DFT results

amorphous In50Sn50 oxide
functional: r2SCAN+rVV10
remark: a learned potential made the glass
ρ: 6.786 g/cm³
modulus of elasticity in tension: 115 GPa
average cation coordination: 5.78
mean bond length ⟨d⟩: 2.111 angstrom
formation energy per atom: -1.77 eV per atom

a-Al₂O₃-TiO₂-HfO₂-ZrO₂ (29 mol% Al₂O₃, 21.9 mol% HfO₂ and 11.6 mol% ZrO₂, balance TiO₂)
functional: DFT-r2SCAN
remark: a learned potential made the glass
static relative permittivity ε_r: 15.3

a-HfO₂-Ta₂O₅-TiO₂ (22 mol% Ta₂O₅ and 13.4 mol% TiO₂, balance HfO₂)
functional: r2SCAN with HSE06's shift
remark: a learned potential made the glass
calculated Tauc gap: 4.59 eV
n at 633 nm: 2.143

amorphous Ge37Se39Te24
functional: r2SCAN with HSE06's shift
remark: a learned potential made the glass
n at 1550 nm: 3.297

Fe₆₇P₂₃Ge₁₀ amorphous alloy
functional: DFT-r2SCAN
remark: a learned potential made the glass
ρ: 7.075 g/cm³
average number of nearest neighbors per atom: 11.4
mean bond length ⟨d⟩: 2.553 angstrom
formation energy per atom: -0.105 eV per atom

a-TiO₂-Ta₂O₅-HfO₂ (22 mol% Ta₂O₅ and 6.1 mol% HfO₂, balance TiO₂)
functional: DFT-r2SCAN
remark: a learned potential made the glass
static relative permittivity ε_r: 25.8

a-SiOxNy (N/(N+O) = 0.69)
functional: r2SCAN with HSE06's shift
remark: a learned potential made the glass
calculated Tauc gap: 4.95 eV
n at 633 nm: 1.865

amorphous Ge38In12Te50
functional: DFT-r2SCAN
remark: a learned potential made the glass
static relative permittivity ε_r: 30.0

a-GeO₂-TiO₂-Al₂O₃-TeO₂ (22.7 mol% TiO₂, 19.6 mol% TeO₂ and 3.1 mol% Al₂O₃, balance GeO₂)
functional: r2SCAN with HSE06's shift
remark: a learned potential made the glass
calculated Tauc gap: 4.15 eV
n at 633 nm: 1.927

amorphous TiO₂-doped Ta₂O₅ (23 mol% TiO₂)
functional: r2SCAN with HSE06's shift
remark: a learned potential made the glass
calculated Tauc gap: 4.32 eV
n at 633 nm: 2.170

a-Sn₀.₇₆Zn₀.₂₄O₁.₇₆
functional: DFT-r2SCAN
remark: a learned potential made the glass
static relative permittivity ε_r: 14.9

a-SiO₂
functional: a learned potential
ρ: 2.175 g/cm³
atom density: 65.40 atoms/nm³
mean coordination of the cations: 4.001

amorphous Hf72Al22Sc6 oxynitride with 6% N
functional: r2SCAN+rVV10
remark: a learned potential made the glass
ρ: 8.178 g/cm³
modulus of elasticity in tension: 149 GPa
average cation coordination: 5.92
mean bond length ⟨d⟩: 2.062 angstrom
formation energy per atom: -3.48 eV per atom

a-SnO₂-Al₂O₃-ZnO (22 mol% Al₂O₃ and 13.4 mol% ZnO, balance SnO₂)
functional: DFT-r2SCAN
remark: a learned potential made the glass
static relative permittivity ε_r: 12.3

a-HfO₂-Y₂O₃-Al₂O₃ (22.7 mol% Y₂O₃ and 7.1 mol% Al₂O₃, balance HfO₂)
functional: r2SCAN+rVV10
remark: a learned potential made the glass
ρ: 7.534 g/cm³
modulus of elasticity in tension: 137 GPa
average cation coordination: 6.24
mean bond length ⟨d⟩: 2.154 angstrom
formation energy per atom: -3.74 eV per atom

Co₄₅B₂₂Fe₁₈Sc₁₅ amorphous alloy
functional: DFT-r2SCAN
remark: a learned potential made the glass
ρ: 6.675 g/cm³
average number of nearest neighbors per atom: 11.9
mean bond length ⟨d⟩: 2.512 angstrom
formation energy per atom: -0.120 eV per atom